We ran r²SCAN+D3(BJ)-ATM on BaCaHf2O6 (Imm2, No. 44) (remark: doubtful: it includes the strain energy of another functional's geometry) and found that its formation energy from the elements is -3.65 eV/atom.